crystal	space group	theory	remark	enthalpy of mixing ΔH_mix from the P-62m end members Ti6BSb2 and Zr6BSb2 [meV/atom]
Zr5TiBSb2	Amm2	vdW-DF-C09	doubtful: it includes the strain energy of another functional's geometry	-7.525
orthorhombic Ti2Zr4BSb2	Amm2	vdW-DF-C09	doubtful: it includes the strain energy of another functional's geometry	-24.88